DFT results

1. AlCo intermetallic in P4/mmm, No. 123: EAM (force field) (remark: doubtful: the cell and its end members may not have kept one structure) ΔH_mix from the Fm-3m end members Al and Co -642.4 meV/atom
2. AlCo3 in Pm-3m: PBEsol (remark: doubtful) ΔH_mix from the Fm-3m end members Al and Co -170.5 meV/atom
3. Al3Co intermetallic in Pm-3m, No. 221: MS2 (remark: doubtful: it includes the strain energy of another functional's geometry) ΔH_mix from the Fm-3m end members Al and Co -167.7 meV/atom